First-principles data

When the neutral lithium self-interstitial in NaLiTaNbO6 (R3) (40-atom cell, from the pure elements) is calculated with SevenNet-l3i5+D3(BJ) (machine-learned potential), the energy of formation is -1.39 eV.
When a neutral Ge-on-Si antisite (site 4 of 6) in Si2CGe (Cm) (36-atom cell, from the pure elements) is calculated with r2SCAN meta-GGA (remark: doubtful: it includes the strain energy of another functional's geometry), the energy of formation is 0.38 eV.
We ran DFT (PBEsol) on a neutral F vacancy in matlockite-type BaFBr (P4/nmm) (24-atom cell, from the pure elements) and found that its energy of formation is 6.28 eV.
When neutral copper on the aluminum site in AlCu (R-3m) (32-atom cell, Al-rich) is calculated with PBE+D3(BJ) (remark: doubtful: it includes the strain energy of another functional's geometry), the energy of formation is 0.41 eV.
When a neutral nitrogen vacancy defect (next to 3 In and 3 Sc) in ordered Sc0.5In0.5N (R-3m) (32-atom cell, from the pure elements) is calculated with DFT (PBEsol) (remark: doubtful: it includes the strain energy of another functional's geometry), the energy of formation is 2.38 eV.
When a neutral oxygen vacancy defect (site 4 of 8) in ordered Mg0.125Zn0.875O (Pm) (32-atom cell, from the pure elements) is calculated with PBE+D4 (remark: doubtful: it includes the strain energy of another functional's geometry), the energy of formation is 4.07 eV.
When neutral sodium on the lutetium site in LuNaSSe (I41md) (32-atom cell, from the pure elements) is calculated with DFT (PBE), the energy of formation is 4.90 eV.
When the neutral phosphorus self-interstitial in AgPS3 (C2/m) (30-atom cell, from the pure elements) is calculated with DFT (PBEsol), the energy of formation is 1.45 eV.